DFT results

r2SCAN gives LiScNbAl (space group F-43m) an incompressibility of 88 GPa.
r2SCAN+rVV10 predicts that LaInTe (space group P4/nmm) has a net magnetic moment μ of 0.00 μ_B/atom.
the study of doping limits (r2SCAN, against HSE06's band edges) gives Y2MoO5 (space group C2/m) a p-type Fermi-level pinning energy above the valence-band maximum of -0.25 eV and a depth of the n-type pinning level below the bottom of the conduction band of -0.64 eV.
derived from HSE06, and from the study of doping limits (r2SCAN+rVV10, against HSE06's band edges) gives Na2Al2Si2Te2Se5S (space group P1) an energy difference between the n-type and p-type doping limits of 0.68 eV.
r2SCAN predicts that a (011) slab of Cs2NaYBr6 (space group P21/c) has a surface energy per unit area of 0.19 J/m2.
r2SCAN predicts that TaIr3Pd2 (space group P-3m1) has a shear modulus of 133 GPa and a Young's modulus of 343 GPa.
r2SCAN gives Y8Rh3Pd21 (space group P4mm) a shear modulus of 61 GPa and a Young's modulus of 161 GPa.
r2SCAN+rVV10 predicts that Ge10Se17F6 (space group C2) has an enthalpy of formation of -0.78 eV atom⁻¹.